First-principles data

| Formula | Space group | System | Functional | Result |
|---|---|---|---|---|
| klockmannite CuSe | - | +1.6% biaxial strain in the (0001) plane, other dimensions held | PBEsol | average distance from each atom to its closest neighbor 2.381 Å; shortest Cu nearest-neighbour distance 2.323 Å; longest Cu bond length in the first coordination shell 2.447 Å |
| LaInSeTe | R3m | on the lattice of LaInSTe | PBEsol | average distance from each atom to its closest neighbor 3.086 Å; mean distance d_avg of the 3 nearest atoms from the Se site 2.954 Å |
| Li₇AgO₄ | P4̄3m | on the lattice of NaLi7O4 | PBE | average distance from each atom to its closest neighbor 2.017 Å; mean distance d_avg of the 10 nearest atoms from the Ag site 2.332 Å |
| Si₃GeO₈ | C2 | +1.12% shear strain between [010] and [001] | PBEsol | average distance from each atom to its closest neighbor 1.633 Å; shortest Si nearest-neighbour distance 1.618 Å; longest Si bond length in the first coordination shell 1.632 Å |
| FeCoNi | P3m1 | +1.2% shear strain between [0001] and [1-100] | PBE | average distance from each atom to its closest neighbor 2.498 Å; shortest Ni nearest-neighbour distance 2.498 Å; longest Ni bond length in the first coordination shell 2.523 Å |
| Al₃GaN₂As₂ | Fmm2 | +4.5% shear strain between [001] and [010] | PBE | average distance from each atom to its closest neighbor 2.101 Å; shortest Ga nearest-neighbour distance 2.151 Å; longest Ga bond length in the first coordination shell 2.396 Å |
| InTe | - | 2D sheet | PBEsol | average distance from each atom to its closest neighbor 2.795 Å; distance between the outermost atomic planes 5.543 Å; a-axis lattice constant 4.268 Å; mean distance d_avg of the 3 nearest atoms from the Te site 2.830 Å |
| YGa2AlO6 | Cm | on the lattice of InGa2AlO6 | PBEsol | average distance from each atom to its closest neighbor 1.874 Å; mean distance d_avg of the 6 nearest atoms from the Y site 2.195 Å |